Computed values

r2SCAN meta-GGA run on CdMg3Se3Te3Zn2 in Cm finished: enthalpy of formation = -0.98 eV/atom
r2SCAN meta-GGA run on La2Pd4Si4ON in P4/mmm finished: cell volume per atom = 16.5 Å³/atom
r2SCAN meta-GGA run on Ag2CrFS2 in P-3m1, ferromagnetic alignment finished: maximum local spin moment = 2.910 μ_B
r2SCAN+D3(BJ) run on As2O2S in P1, ordered P1 structure with 44% unlike-atom pairs finished: cell volume per atom = 19.7 Å³/atom
BLYP run on ZrMn2P2 in I4/mmm finished: enthalpy of formation = -0.68 eV/atom
vdW-DF-C09 run on HfN6WZr4 in C2/m (remark: doubtful: it includes the strain energy of another functional's geometry) finished: enthalpy of formation = -1.62 eV/atom
r2SCAN meta-GGA run on Mg4N2Se in Cmcm finished: cell volume per atom = 13.9 Å³/atom
DFT (PBEsol) run on L12 Pd3Ti, +1.2% (111) biaxial strain (remark: doubtful: the average over energy may be far from the value at the Fermi level itself, and can even change the other way) finished: density of states within about 0.2 eV of the Fermi energy = 0.591 states/eV per atom, mean magnitude of the group velocity on the Fermi surface = 2.019 10⁵ m/s